Computed values

Cu$_3$SbS$_2$ (C2/m) was studied in r²SCAN, where its interband ε2 (0.5 eV) equals 26, its interband ε2 (0.75 eV) equals 24, its interband ε2 (1 eV) equals 16, its interband ε2 (1.25 eV) equals 15, its interband ε2 (1.5 eV) equals 10 and its interband ε2 (2 eV) equals 11.
ScPdPtCu (I-4m2) was studied in r²SCAN, where its interband ε2 (3 eV) equals 16 and its interband ε2 (5 eV) equals 10.
ScNi$_4$B (P6/mmm) was studied in r²SCAN, where its interband ε2 (0.5 eV) equals 76, its interband ε2 (0.75 eV) equals 70, its interband ε2 (1 eV) equals 50, its interband ε2 (1.25 eV) equals 34, its interband ε2 (1.5 eV) equals 29 and its interband ε2 (2 eV) equals 24.
Within r²SCAN, Sr$_2$ZnAl$_2$ (C2/m) is found to have an interband ε2 (3 eV) of 12 and an interband ε2 (5 eV) of 3.8.
GdRu$_2$Ge$_2$ (I4/mmm) was studied in r²SCAN, where its interband ε2 (0.5 eV) equals 27, its interband ε2 (0.75 eV) equals 25, its interband ε2 (1 eV) equals 18, its interband ε2 (1.25 eV) equals 12, its interband ε2 (1.5 eV) equals 12 and its interband ε2 (2 eV) equals 16.
Within r²SCAN, RuRh$_2$Al$_3$ (P4/mmm) is found to have an interband ε2 (0.5 eV) of 50, an interband ε2 (0.75 eV) of 22, an interband ε2 (1 eV) of 20, an interband ε2 (1.25 eV) of 20, an interband ε2 (1.5 eV) of 16 and an interband ε2 (2 eV) of 13.
Hf2GaAl3 (R-3m) was studied in r²SCAN, where its interband ε2 (0.5 eV) equals 56, its interband ε2 (0.75 eV) equals 40, its interband ε2 (1 eV) equals 34, its interband ε2 (1.25 eV) equals 30, its interband ε2 (1.5 eV) equals 36 and its interband ε2 (2 eV) equals 33.
ZrCrAl$_6$ (P4/mmm) was studied in r²SCAN, where its interband ε2 (0.5 eV) equals 28, its interband ε2 (0.75 eV) equals 29, its interband ε2 (1 eV) equals 25, its interband ε2 (1.25 eV) equals 24, its interband ε2 (1.5 eV) equals 21 and its interband ε2 (2 eV) equals 23.